Compound & Method & Remark & Result \\
\hline
Rh/AlAs(001) & r2SCAN with HSE06 band edges & this method failed a lab check: a barrier's change between two contacts on one III–V crystal; this method failed a lab check: a barrier's change between two nitrides or other such compounds on Si or Ge & electron barrier 1.11 eV; hole barrier 0.88 eV \\
Rh(001) on CaTiO3(001) (orthorhombic perovskite structure) & r2SCAN+rVV10 with HSE06 band edges & - & electron barrier 0.59 eV \\
tetragonal Fe$_2$B(001)/tetragonal AgYTe$_2$(001) contact & r2SCAN+rVV10 with HSE06 band edges & this method failed a lab check: a barrier's change between two metals on one substrate & electron barrier 0.31 eV; hole barrier 1.12 eV \\
MgLa/ZnO(000-1) & r2SCAN with HSE06 band edges & this method failed its lab check & electron barrier 0.00 eV; hole barrier 2.50 eV \\